Calculated properties

1. Ga3InCo2Fe (No. 12): r2SCAN (remark: doubtful: the reference from which the result counts may be unsound) ΔE_mix vs. I4/mmm FeCo2In4 and I4/mmm FeCo2Ga4 38.29 meV/atom
2. FeCo2In3Ga (C2/m): PBEsol (remark: doubtful) ΔE_mix vs. I4/mmm FeCo2In4 and I4/mmm FeCo2Ga4 47.73 meV/atom, Poisson's ratio (Voigt–Reuss–Hill average) 0.267, longitudinal sound velocity v_l (polycrystalline) 4.794 km/s, transverse elastic wave velocity in the polycrystal 2.701 km/s, elastic-constant Debye temperature T_D 357.0 K